Simulation summary

1. initially bare α-quartz SiO2(0001), closed by siloxane bridges, then modified (added HF: 4.9 per nm²), recoil ejection of SiF2 from the surface, kick along the outward normal to the group SiF2 as a whole, which has 2 Si-O bonds to the surface and whose Si lies 1.34 Å below the highest atom, 1.44 nm² cell at 0 K: r2SCAN (remark: on a coarse k-mesh that may miss the band edges) calculated initial band gap of the slab (before the kick) 6.51 eV